Simulation summary

rev-vdW-DF2 predicts that B substitutional at the In site of freestanding single-layer InSe (remark: a lower bound, as the guest's own compounds aren't counted; not checked against measurements) has a neutral defect formation energy under In-rich conditions, with μ_B referenced to α-B of 1.70 eV and a neutral defect formation energy under Se-rich conditions, with μ_B referenced to α-B of 0.81 eV.

r²SCAN gives a Ga atom (bonded to 4 O; 2.42 Å from the defect) at interstitial H (charge +1; as a hydroxyl; nearest metals Zn at 2.3 Å, Ga at 2.4 Å, Zn at 2.8 Å, Zn at 2.9 Å and Zn at 3.1 Å) in amorphous InGaZnO4 of low density (5.53 g/cm³) (remark: not checked against measurements; a learned potential made the glass; without the cell's charged background, about 0.2 eV higher per unit of positive charge; with the core hole its sign may differ) an initial-state Ga 1s core-level shift (CLS) from the mean Ga binding energy in the defect-free film of 0.26 eV and an initial-state Ga 1s core-level binding energy shift relative to the same atom in the defect-free structure of 0.41 eV.

r2SCAN-D4//ωB97X-D3(BJ) predicts that the reaction Ga(SiCl3)Cl2(g) + e⁻ → GaCl2(g) + SiCl3⁺(g) + 2e⁻ (remark: not checked against measurements) has a thermochemical threshold at 0 K of 10.62 eV.

r²SCAN gives an O atom (bonded to 3 Ga; 2.73 Å from the defect) at an O vacancy holding one H (charge +1; as H on metal; the missing O was bonded to 4 Ga; nearest metals Ga at 1.8 Å, Ga at 2.0 Å, Ga at 2.2 Å, Ga at 2.2 Å and Ga at 3.3 Å) in a-InGaO (In:Ga = 1:2) (remark: not checked against measurements; a learned potential made the glass; without the cell's charged background, about 0.2 eV higher per unit of positive charge; with the core hole its sign may differ) an initial-state O 1s core-level shift (CLS) from the mean O binding energy in the defect-free film of 0.27 eV and an initial-state O 1s core-level binding energy shift relative to the same atom in the defect-free structure of 0.22 eV.